Be3Hg2ZnS6 in P3m1 by LC-ωPBE → V/N 18.1 Å³/atom
In2SeBr4 in No. 139 by HSE06 → V/N 36.3 Å³/atom